{"formula": "Lu adatom on the Al-terminated C15 Al2Lu(111) surface", "case": "ideal cut, lowest-energy termination", "xc": "DFT-r2SCAN", "remark": "not checked against measurements; uses lower magnetic states in which it wasn't relaxed", "harmonic TST rate prefactor ν0 [THz]": 6.4, "imaginary-mode frequency magnitude νi at the TS [THz]": 0.7}